mTASK run on Zn7MgS4O4 [Cm, no. 8] finished: hole effective mass (harmonic mean over directions) = 0.664 mₑ
r2SCAN meta-GGA run on AuSr2P [R3m, no. 160] (remark: doubtful) finished: hole effective mass (harmonic mean over directions) = 1.642 mₑ
r2SCAN+rVV10 run on hafnium germanate (HfGeO4) [P-421m, no. 113] finished: hole effective mass (harmonic mean over directions) = 1.982 mₑ
HISS run on In6P2AsSb3 [P3m1, no. 156] (remark: doubtful: the gap is so narrow that the bands may be inverted) finished: hole effective mass (harmonic mean over directions) = 0.117 mₑ